DFT results

According to DFT-PBEsol, Ta4SiC2Sb (space group P-6m2, no. 187) has a lowest optical phonon at the zone centre (negative if imaginary) of 73.13 cm⁻¹, a resistivity from phonons at 300 K (in the basal plane) of 35.25 μΩ cm, a resistivity from phonons at 300 K (along c) of 34.02 μΩ cm, an electron-phonon coupling constant λ of 0.608 and an electrons' mean free path at 300 K of 4.233 nm.